First-principles data

* full-Heusler SnPd2Sc, neutral Pd-site vacancy: r²SCAN with the RPA's correction formation energy of a neutral Pd vacancy including the random phase approximation correction 1.39 eV
* Cr5Mn2SbO12 (P-1, No. 2): r²SCAN+U formation energy -2.17 eV atom⁻¹
* PbO2 (Pa-3, No. 205): HSE06 with spin-orbit coupling calculated VBM–CBM gap 1.64 eV [experiment: PbO2 (β, P42/mnm): optical gap = 1.7 eV]
* Cu4Si5O12 (P-421c, No. 114): DFT (r2SCAN) modulus of rigidity (G) 14 GPa, E-modulus 38 GPa
* NiCrB3 (Cmcm, No. 63), (010) surface: DFT (r2SCAN) surface formation energy 1.97 J/m²
* ordered CaCd0.75Zn0.25Hf2O6 (Pm, No. 6), (010) surface: DFT (r2SCAN) ionisation energy 5.96 eV
* Sr4LaAsSe4 (I4/m), (110) surface: r²SCAN+rVV10 surface formation energy 0.68 J/m²
* MgPbBaTeO6 (F-43m, No. 216): DFT (r2SCAN) ρ_calc 7.51 g/cm^3, decomposition energy (negative if stable) 4 meV atom⁻¹, cohesive energy per atom 4.65 eV atom⁻¹
* Ti3V2As3 (P63/mcm): r²SCAN+rVV10 formation energy -0.84 eV atom⁻¹
* In2SeS2 (R-3m, No. 166): r²SCAN+rVV10 volume 23.3 Å3/atom
* Lu2MnHf2N5 (C2/m): DFT (r2SCAN) modulus of rigidity (G) 149 GPa, E-modulus 363 GPa
* Hg2Ru6Ta11 (I4/mmm, No. 139): DFT (r2SCAN) volume 17.0 Å3/atom
* ordered KGa0.5Al0.5O2 (C2, No. 5): DFT (r2SCAN) ρ_calc 2.78 g/cm^3, decomposition energy (negative if stable) 181 meV atom⁻¹, cohesive energy per atom 4.67 eV atom⁻¹
* Be2Si5O12 (C2), (001) surface: learned potential, on a structure that it relaxed and DFT didn't E_ads of NH3 (MLIP energy and geometry, no DFT relaxation) -0.66 eV
* PbInNi3S2 (R-3m, No. 166), (0001) surface, sites: 2: RPA, on RPBE's structures ΔE_ads of CO at the RPA level -0.35 eV
* La3NdSi4O5N6 (P213): DFT (r2SCAN) ρ_calc 5.14 g/cm^3
* Zn3Co (I4/mmm, No. 139), (101) surface: r²SCAN+rVV10 surface formation energy 1.70 J/m²
* WTaHf3Si3N (P6322, No. 182), (21-30) surface: DFT (r2SCAN) surface formation energy 2.36 J/m²
* Tl3AsS3 (R3m, No. 160): r²SCAN+rVV10 net spin moment 0.00 μB per atom
* SnBeZnGeN4 (Pc, No. 7): hybrid DFT (HSE06) calculated min. direct gap 2.84 eV, calculated Eg (with SOC) 2.84 eV
* Ru8V4Mg3Ge (Pm-3m, No. 221): DFT-PBEsol modulus of rigidity (G) 97 GPa, E-modulus 255 GPa
* Cu6PtO8 (P2/m): DFT (r2SCAN) formation energy -0.68 eV atom⁻¹
* Hg2Ta2O7 (Fd-3m), neutral O vacancy, O-rich: hybrid DFT (HSE06) formation energy E_f 1.67 eV
* GaRa3N3 (Cmcm, No. 63): DFT (r2SCAN) ρ_calc 7.91 g/cm^3, cohesive energy per atom 3.53 eV atom⁻¹
* FeSiTe3 (R-3, No. 148): r²SCAN+rVV10 ρ_calc 5.57 g/cm^3, decomposition energy (negative if stable) 83 meV atom⁻¹, cohesive energy per atom 3.49 eV atom⁻¹
* BaNb2O6 (P-31m): DFT (r2SCAN) ρ_calc 4.95 g/cm^3, decomposition energy (negative if stable) 16 meV atom⁻¹, cohesive energy per atom 6.65 eV atom⁻¹ [experiment: BaNb2O6 (phase not stated): density = 5.44 g/cm³]
* SrMn4(PO4)6 (R-3): r²SCAN+U largest site-resolved magnetic moment 2.63 Bohr magnetons
* TlHf9TaO21 (P-1): DFT (r2SCAN) elongation of the equilibrium crystal shape 1.08, Wulff shape flatness 6.04, percentage of total facet area from the dominant form in the equilibrium morphology 76 %, area-weighted mean surface energy from the Wulff construction 0.47 J/m², energy of formation of a 5 nm nanocrystal -3.472 eV atom⁻¹, Wulff shape sphericity Ψ 0.55
* AlSr2Si2O6N (P-421m, No. 113), (102) surface: DFT (r2SCAN) surface formation energy 1.47 J/m²
* B2C3N6 (R-3c, No. 167): the study of doping limits (r²SCAN+rVV10, against HSE06's band edges) lowest Fermi level attainable by p-type doping, referenced to the VBM 1.40 eV
* CrSc22GdTe12Se24 (Pmm2, No. 25): r²SCAN+rVV10 formation energy -1.72 eV atom⁻¹
* Pt7Ge (I-42m), (100) surface: DFT (r2SCAN) surface formation energy 1.62 J/m²